monoclinic Cl₄W [C2/m], Te on the Cl site (site 1 of 3), 1 out of 24 by HSE06 (remark: doubtful) → calculated largest gap near EF 0.943 eV
trigonal Hf₂Ni₁₂Si₇ [P3̄], As on the Si site (6-fold site), 1 out of 14 by r2SCAN → substitution energy 0.4 eV
TiSi3O8 [P3m1] by BEEF-vdW (remark: doubtful: it includes the strain energy of another functional's geometry) → heat of formation -2.8 eV per atom
monoclinic FeSeTe [P2/m], Br on the Se site, 1 out of 8 by PBEsol → density of states N(E) averaged over approximately EF ± 0.4 eV 0.482 states/eV per atom
rhombohedral Bi₄La₈SbTe₃ [R3̄m] by BEEF-vdW → density of states N(E) averaged over approximately EF ± 0.4 eV 0.577 states/eV per atom
orthorhombic Ag₂AlAu₅ [Pbam] by r2SCAN (remark: doubtful: it includes the strain energy of another functional's geometry) → heat of formation -0.1 eV per atom
monoclinic Ga₄SSe₃ [C2/m], sheet, 1 layer thick by MACE-MPA-0+D3(BJ) (machine-learned potential) → heat of formation -0.6 eV per atom
CoPt2 [Cmcm], (001) surface, 3.8 Å film by optPBE-vdW → work function Φ 5.6 eV
TiHf2NbC4 [R3m], (11-20) surface, 4.8 Å film by HSEsol (remark: doubtful: it includes the strain energy of another functional's geometry) → γ_surf 4.1 J/m²
rhombohedral Al₂CuTi [R3̄m] by r2SCAN+D3(BJ) → density of states N(E) averaged over approximately EF ± 0.2 eV 0.740 states/eV per atom
tetragonal AuBa₂ [I4/mmm], La on the Ba site, 1 out of 18 by SOGGA (remark: doubtful: it includes the strain energy of another functional's geometry) → substitution energy 0.3 eV
tetragonal Ge₄La₂MnNi₃ [P4̄m2], As on the Ge site (site 1 of 3), 1 out of 16 by r2SCAN+rVV10 → substitution energy -0.4 eV